DFT results

When the gas-phase dissociative ionization e⁻ + As(SH)3 → As(SH)2⁺ + SH + 2 e⁻ is calculated with CCSD(T)//ωB97X-D3(BJ) (remark: not checked against measurements), the reaction threshold energy from thermochemistry at 0 K is 9.85 eV. We ran a mean-field microkinetic model on rev-vdW-DF2 (worse than guessing on published processes) on thermal ALD of Ni2Si on Ni-terminated δ-Ni2Si(100) (axes b < a < c) from NiCp(NO), then SiH2I2 (doses: 10 Pa for 2 s then 100 Pa for 10 s, with 5 s purges) (remark: this model missed its lab check; the precursor already loosens a ligand as it lands; the model has no sink for the precursor's carbon, so any that stays limits growth; some by-products' volatility is assumed; saturation is unsure, as dense layers rebuild the surface; no growth of Ni2Si, with solid C favoured; that may be false, as this functional puts deposition too far uphill; a gap in growth may be false, as a full layer can jam in the model) and found that its net Ni gain per ALD cycle at a substrate temperature of 400 °C is 0.0071 atoms/nm² and its net Si gain per ALD cycle at a substrate temperature of 400 °C is 0.014 atoms/nm². We ran LAK on r2SCAN geometries on a Zn atom (bonded to 4 O; 2.60 Å from the defect) at interstitial H (charge -1; as a hydroxyl; nearest metals Zn at 2.4 Å, Zn at 2.5 Å, Zn at 2.6 Å, Zn at 2.6 Å and Zn at 2.7 Å) in amorphous In-Zn-O with In:Zn = 1:3 (remark: such values missed their lab check; a learned potential made the glass; it may ionize in a larger cell; metals trap two of the electrons, and in HSE06 such forms are almost never as stable as charge +1) and found that its electric quadrupole interaction constant C_Q(⁶⁷Zn) is 22.2 MHz. When H_i point defect near the interface of a-HfO2 on a-Al2O3 (0.8 Å into the amorphous Al2O3 from interface 2, bonded to 1 O at charge +1, bonded to 2 Hf at charge -1, Fermi level at the VBM of amorphous HfO2, against H2 molecules) is calculated with r2SCAN (remark: one site in one model; its depth differs with its charge; not checked against measurements), the formation energy (q = +1) is -2.06 eV. When N bound to the Al vacancy in tetragonal TiAl3 (titanium trialuminide) in I4/mmm, No. 139 (the lowest of the inequivalent Al sites, N next to 3 Al and 2 Ti) is calculated with r2SCAN (remark: rough, from a coarse k-mesh), the defect relaxation volume is -0.1 Å3. When the reaction O-H* + ZrCp(NMe2)3 → O-Zr(C5H5)(NMe2)2* + HNMe2 (first ligand exchange) on hydroxylated α-Al2O3(0001), with 15.3 bridging OH per nm² (1.37 nm² cell) is calculated with RPBE//r2SCAN+rVV10 (remark: not checked against measurements; includes a rearrangement after desorption), the desorption energy of the gaseous product is -1.39 eV. When the reaction Hacac → C5H7O2* + H* (by C-H scission, with further changes of bonds; Hacac = acetylacetone (enol)) on bare TiSi2 (C54) (001) (1.57 nm² cell) is calculated with r2SCAN+rVV10 (remark: the slab has a lower form), the d_TS(C–H) of the bond cleaved in the reaction is 1.53 Å and the lower bound on ν_imag of the transition state is 831 cm⁻¹. When an O atom (bonded to 3 In and 1 Zn; 2.93 Å from the defect) at interstitial H (charge -1; as H on metal; nearest metals Zn at 1.7 Å, Zn at 1.9 Å, In at 2.2 Å, Zn at 2.7 Å and Ga at 3.5 Å) in amorphous In-Ga-Zn oxide (In:Ga:Zn = 1:1:2) is calculated with r2SCAN (remark: such values missed their lab check; a learned potential made the glass; usually not the lowest form at this charge), the C_Q (e²qQ/h) of ¹⁷O is 3.58 MHz and the η (EFG) is 0.86. We ran r2SCAN+rVV10 on brookite GeO2 (stress-free, space group Pbca) (remark: not checked against measurements; the brookite cell's phonons weren't tested) and found that its average length of the bonds to germanium is 1.886 Å and its effective coordination number of Ge is 6. We ran r2SCAN+rVV10 on a pseudomorphic Ru overlayer on Mo(110) (2 monolayers) and found that its work function is 4.89 eV, its closest film–substrate contact to Mo, first film layer is 2.66 Å, its average Bader charge of the first-layer atoms is -0.17 e, its size of the outermost atomic layer's Hirshfeld spin moment, per atom is 0.69 μB and its d-band center (ε_d) of the topmost layer relative to E_F is -1.40 eV. We ran PBE0-D3(BJ)//ωB97X-D3(BJ) on the gas-phase dissociative electron attachment e⁻ + MoO2(OMe) → MoO2 + OCH3⁻ (remark: not checked against measurements) and found that its reaction threshold energy from thermochemistry at 0 K is 2.91 eV. When an In atom (bonded to 6 O; 2.85 Å from the defect) at interstitial H (charge -1; as a hydroxyl; nearest metals Ga at 2.6 Å, Zn at 2.6 Å, Zn at 2.8 Å, In at 2.9 Å and In at 3.1 Å) in am-InGaZnO4 is calculated with LAK on r2SCAN geometries (remark: such values missed their lab check, which had only other elements; a learned potential made the glass; metals trap two of the electrons, and in HSE06 such forms are almost never as stable as charge +1), the indium-115 quadrupolar coupling C_Q is 161 MHz. When the etch step (*NH)(*O)2SiF + HF(g) + HF(g) → (*NH)(*O)SiF2 + *OH + HF(g) (HF breaking the Si-O back bond, with a second HF as the proton's relay; NH in place of one of the site's O neighbours) on OH-terminated SiO2(101) (α-cristobalite, single silanols, 4.9 OH nm⁻²) (1.63 nm² cell) is calculated with r2SCAN+rVV10, the length of the newly formed Si–F bond in the product is 1.59 Å and the length of the newly formed O–H bond in the product is 0.97 Å. When an O atom (bonded to 2 In and 2 Zn at 1.90 to 2.24 Å) in amorphous In-Zn oxide (In:Zn = 1:1) (defect-free, quenched sample 3) is calculated with HSE06 on r2SCAN geometries (remark: such values missed their lab check; a learned potential made the glass), the C_Q (e²qQ/h) of ¹⁷O is -1.66 MHz. We ran a collision-limit estimate on ωB97M(2)//PBE0-D3(BJ) with Lindemann falloff on the gas-phase reaction Mo((CH3)3CN)2(N(CH3)2)2 → Mo((CH3)3CN)2(N(CH3)2) + N(CH3)2 (remark: not checked against measurements) and found that its log10 of the upper-bound first-order rate constant (s⁻¹) at 300 °C under 100 Pa of N2 is -8.6. We ran r2SCAN on an In atom (bonded to 5 O; 3.56 Å from the defect) at an O vacancy holding two H (charge +2; as one H on metal and a hydroxyl; the missing O was bonded to 3 In; nearest metals In at 2.1 Å, In at 2.2 Å, In at 2.9 Å, Zn at 3.5 Å and In at 3.6 Å) in amorphous In-Zn-O with In:Zn = 1:5 (remark: not checked against measurements; a learned potential made the glass; without the cell's charged background, about 0.2 eV higher per unit of positive charge; with the core hole its sign may differ) and found that its In 1s XPS binding energy shift (initial-state approximation) referenced to the mean of all In sites in the defect-free film is -0.27 eV and its initial-state In 1s core-level binding energy shift relative to the same atom in the defect-free structure is -0.15 eV. We ran PBEsol on Ir(111) under 1.5% of biaxial compression and found that its electron work function is 5.59 eV. When a surface Ru atom (bonded to H and 9 Ru; level with the adsorbate-free surface's top heavy atom; one of 4 alike) beside reacted H2 (split into 2 × H (on Ru)) on bare Ru(0001) (coverage 0.99 per nm²) is calculated with PBEsol ΔSCF on r2SCAN+rVV10 geometries (remark: other products may be lower), the Ru 3d5/2 core-level binding energy (CLBE, Fermi-level reference, aligned to one measured peak) is 279.69 eV and the Ru 3d5/2 chemical shift referenced to the substrate's own Ru 3d5/2 line is -0.30 eV. When an In atom (neighbours O at 2.04, 2.05, 2.05 and 2.12 Å; nearest metal Ga at 3.28 Å; 2.5 Å from the defect) at an O vacancy (charge +1; the missing O was bonded to 3 In and 1 Ga; nearest metals In at 1.9 Å, In at 2.3 Å, In at 2.5 Å, Ga at 2.8 Å and In at 3.8 Å) in amorphous indium gallium zinc oxide with an atomic ratio of In:Ga:Zn = 3:2:1 is calculated with LAK on r2SCAN geometries (remark: a learned potential made the glass; it may ionize in a larger cell; this form is never the stable one in HSE06), the N_s↑ − N_s↓ in the atom's PAW sphere is 0.007 electrons, the p-orbital spin population in the atom's PAW sphere is 0.000 electrons and the local d spin magnetization in the PAW sphere is 0.003 electrons. When the reaction Hf(NMe2)4 → C8H23HfN4* + H* (by C-H scission; Hf(NMe2)4 = tetrakis(dimethylamido)hafnium) at a full inhibitor layer of aniline (bound by aniline → C6H6N* + ½ H2; 2.0 per nm²), less one molecule per cell, on clean cobalt (0001) surface (1.47 nm² cell, gas at 10 Pa) is calculated with transition-state theory on rev-vdW-DF2//r2SCAN+rVV10 (remark: not checked against measurements; with estimated vibrations), the common logarithm of the forward reaction rate coefficient (per second, from the adsorbed state) at 250 °C is 4.2. We ran harmonic transition-state theory on RPBE//rev-vdW-DF2 on the reaction CH3NC(CH3)NCH2* → CH3NC(CH3)NCH* + H* on Al-terminated RuAl(100) and found that its log10 of the rate constant of the forward reaction in s⁻¹ at 200 °C is -1.1, its log10 of the rate constant of the forward reaction in s⁻¹ at 300 °C is 1.5, its log10 of the rate constant of the forward reaction in s⁻¹ at 400 °C is 3.3, its base-10 logarithm of the per-site reverse rate constant in s⁻¹ at 300 °C and unit coverages is 9.8 and its common logarithm of the reaction probability per molecule striking the surface from the gas at 300 °C is 0.0. When gaseous AsFBr⁻ (singlet, anion of: bromofluoroarsenic) is calculated with B2GP-PLYP-D3(BJ)//ωB97X-D3(BJ) (remark: a ground state's spin is unsure), the E(triplet) − E(singlet) is 0.02 eV. We ran a collision-limit estimate on ωB97M(2)//PBE0-D3(BJ) on the gas-phase reaction SiH3F → SiH3 + F (remark: not checked against measurements) and found that its log10 of an upper bound on the high-pressure rate constant in s⁻¹ at 200 °C is -51.7, its log10 of an upper bound on the high-pressure rate constant in s⁻¹ at 300 °C is -39.7 and its log10 of an upper bound on the high-pressure rate constant in s⁻¹ at 400 °C is -31.2. We ran r2SCAN ΔSCF on a complex of an Al substitutional and a Se substitutional in c-silicon (charge +1, atom: Se with 3 Si at 2.48 Å and 1 Al at 2.57 Å, part of the defect) (remark: such values missed their lab check, which had only other elements; one k-point can split like atoms by about 0.3 eV; less sure, as charge may have moved towards the hole) and found that its Se 3d core-level binding energy shift relative to substitutional Se on the Si site in charge state 0 is 0.91 eV and its final-state component of the Se 3d CLS (vs. Se_Si with q = 0) is 0.22 eV. We ran r2SCAN+rVV10 on the reaction SiMe2(NMe2)2 → SiMe2(NMe2)* + NMe2* (SiMe2(NMe2)2 = bis(dimethylamino)dimethylsilane) on clean copper (111) surface (0.88 nm² cell) (remark: not checked against measurements) and found that its reaction energy before product desorption, relative to the separated reactants is -0.55 eV. We ran RPBE//PBE0-D3(BJ) on the gas-phase reaction cyclo[CH2CH2CH2CH2CHCH] → chd + H2 (chd: 1,3-cyclohexadiene) (remark: the same calculation in ωB97M-V missed its lab check on main-group barriers) and found that its ΔH‡ at 298 K for one step is 224.1 kJ/mol. We ran r2SCAN on HSE06 geometries on a vacancy of Si in zinc-blende SiGe in F-43m (an ordered alloy, charge -3, spin 1/2, about C2v symmetry, nucleus: Si with 4 Ge at 2.40 to 2.42 Å, 6.32 Å from the atom with the most spin, mean of 2 alike) and found that its net spin within the atom's Voronoi cell is 0.017 electrons. We ran r2SCAN-D4//ωB97X-D3(BJ) on the gas-phase dissociative ionization e⁻ + SiH2(vinyl) → SiH(vinyl)⁺ + H + 2 e⁻ (remark: not checked against measurements) and found that its reaction threshold energy from thermochemistry at 0 K is 11.08 eV. When a Zn atom (with a share of the trapped electrons; neighbours O at 1.92, 1.96 and 2.31 Å; nearest metal Ga at 2.60 Å; 1.61 Å from the defect) at an O vacancy (charge 0; the missing O was bonded to 1 Ga and 2 Zn; nearest metals Ga at 1.6 Å, Zn at 1.6 Å, Zn at 1.7 Å, Zn at 3.2 Å and Ga at 3.3 Å) in amorphous Ga-Zn-O with Ga:Zn = 1:5 is calculated with LAK on r2SCAN geometries (remark: such values missed their lab check; a learned potential made the glass), the electric quadrupole interaction constant C_Q(⁶⁷Zn) is 28.3 MHz and the η (EFG) is 0.12. When calcium- and tin-codoped wurtzite GaN, with 16.7% and 16.7% of cation sites occupied, respectively (stress-free, one quasi-random Ga32Ca8Sn8N48 cell) is calculated with PBEsol (remark: not checked against measurements; the gap is narrow, which makes responses unsure), the static dielectric constant in the c-plane, strain-clamped is 11.98 and the low-frequency dielectric constant for E ∥ c, clamped cell is 13.70. When a surface Zn atom (bonded to 4 O; 1.4 Å below the surface's top heavy atom; one of 6 alike) of hydroxylated wurtzite ZnO(0001), with 5.6 bridging OH per nm² is calculated with HSE06 ΔSCF on r2SCAN+rVV10 geometries (remark: the slab has an unscreened polarization field; the slab's own field lowers the top's lines by roughly 0.2 eV against the substrate's), the Zn 2p3/2 chemical shift referenced to the substrate's own Zn 2p3/2 line is 0.39 eV. When the gas-phase reaction LaCp2Br → LaCp2 + Br is calculated with a collision-limit estimate on PBE0-D3(BJ) (remark: not checked against measurements), the log10 of an upper bound on the high-pressure rate constant in s⁻¹ at 200 °C is -35.0, the log10 of an upper bound on the high-pressure rate constant in s⁻¹ at 300 °C is -26.2 and the log10 of an upper bound on the high-pressure rate constant in s⁻¹ at 400 °C is -19.9.